First-principles data

[SCAN] CuGaOTe [P3m1], under 1.5 GPa: electronic DOS in a window of about ±0.2 eV centered on the Fermi energy = 0.448 states/eV per atom, avg. Fermi velocity v_F = 4.753 10⁵ m/s
[DFT-PBE] t-HfO2 (remark: doubtful: it includes the strain energy of another functional's geometry): energy relative to the Pbca phase = 45.74 meV/atom
[DFT (LDA)] Ge2TeSe [Pmc21]: calculated minimum vertical band gap = 0.527 eV
[r2SCANh] NaAsF6 [Fm-3m]: calculated minimum vertical band gap = 6.974 eV
[DFT-PBE] Nb4CN3 [Pmm2]: electronic DOS in a window of about ±0.2 eV centered on the Fermi energy = 0.394 states/eV per atom
[PET-OMAD-S (machine-learned potential)] Y2ScGaAlN5 [Cm], uniaxial [100] strain of +1.5%: elastic strain energy = 2.122 meV/atom, uniaxial stress (tension positive) = 4.038 GPa
[DFT-PBE] Ta10Ge3Si3 [Fmm2], +1.6% uniaxial strain along [100]: atomic volume = 16.6 Å³ per atom
[optB88-vdW] TaMoN2 (tantalum molybdenum nitride) [Imm2]: electronic DOS in a window of about ±0.2 eV centered on the Fermi energy = 0.362 states/eV per atom, avg. Fermi velocity v_F = 4.799 10⁵ m/s